Crystal; Symmetry; Case; Theory; Mean surface energy [J/m²]; Mean tensile surface stress averaged over directions [N/m]
β-YAl3; R-3m; (01-12) surface, ending in Al over Y and, on the other side, ending in 2 Al over YAl; DFT-r2SCAN; 1.26; 1.4
Fe6Si; R-3m, rhombohedral; (0001) facet, Si termination above Fe and, on the other side, Fe termination above Fe, Fe, Fe and Fe; DFT-r2SCAN; 2.45; 0.9
La2NiIrZn4; Amm2, orthorhombic; (100) facet, half a plane of Zn termination above LaNi and, on the other side, half a plane of Zn termination above Zn and LaIr; DFT-r2SCAN; 1.24; 0.7
Cu3VTe2Se2; Cmm2, orthorhombic; (021) facet, 3 Cu termination above Se and, on the other side, V termination above Se; DFT-r2SCAN; 0.58; 0.2
Ba3SrMo4O16; P1; (001) surface, ending in Ba over O and O and, on the other side, ending in Ba over O; DFT-r2SCAN; 0.54; 0.1
NbZnAl; Imma; (101) surface, ending in ZnAl2 over Nb and, on the other side, ending in Nb over Zn; DFT-r2SCAN; 2.14; 2.1
YMnRuSi2; I-4m2, tetragonal; (101) facet, half a plane of Y termination above Mn and, on the other side, half a plane of Y termination above Ru; DFT-r2SCAN; 2.20; 0.6
Zr8Co2IrCu; C222, orthorhombic; (010) facet, 4 Zr termination above 2 Zr and, on the other side, 2 Zr termination above Co2IrCu; DFT-r2SCAN; 1.87; 0.8